DFT results

Formula & Space group & System & Theory & Result \\
\hline
Sn$_2$Rh & I4/mcm & +1% biaxial strain in the (001) plane & MACE-MPA-0 (machine-learned potential) & strain energy E$_s$ 2.887 meV per atom; direction-averaged in-plane stress σ$_{ip}$ (positive for tension) 2.260 GPa \\
Cu3Au-type InNi$_3$ & - & - & DFT (LDA) & V/N 12 A^3/atom \\